Calculations on MgAgInSe2S [P1, triclinic] (P1 order with 50% unlike pairs) with r2SCAN yield a calculated electronic band gap of 0.87 eV.

With SCAN, we obtain for ZnGa2S4 [Fd-3m, cubic] a calculated lowest direct bandgap of 1.919 eV.